Computed values

[r²SCAN+rVV10] slab model of the orthorhombic Pca21 Hf0.5Zr0.5O2 (010) surface (free-standing, 6 cation layers), alternating hafnium and zirconium planes, polar along c, oxygen atoms added in peroxide form, 2 for every 27 Å² of each face (remark: not checked against measurements; the k-mesh can miss a band edge): energy from the valence band maximum to the vacuum level (average of both surfaces) = 7.99 eV, electron affinity referenced to the mean vacuum level of the two surfaces = 4.88 eV, calculated band-gap energy (counting any surface states) = 3.1 eV
[HSE06 on r²SCAN+rVV10 geometries] slab model of the orthorhombic Pca21 ZrO2 (001) surface (free-standing, 6 cation layers), c-axis polarization, 27 Å² cell, 1 H2O added to each surface, 1 H⁺ relocated from the positively poled to the negatively poled surface (remark: not checked against measurements; sensitive to the arrangement of H; the k-mesh can miss a band edge): IE (positive polar face) = 7.58 eV, E_vac − E_VBM at the negative polar surface = 6.58 eV, electron affinity E_vac − EC on the side with positive bound polarization charge = 2.37 eV, χ (P⁻ surface) = 1.36 eV, calculated band-gap energy (counting any surface states) = 5.2 eV
[r²SCAN+rVV10] slab model of the orthorhombic Pca21 HfO2 (110) surface (free-standing, 8 cation layers), polar axis ∥ c, double-sided H2O adsorption at 3 per 36 Å² per face (remark: the same calculation in HSE06 missed its lab check; sensitive to the arrangement of H; the k-mesh can miss a band edge): IP (bulk VBM, average of both sides) = 5.80 eV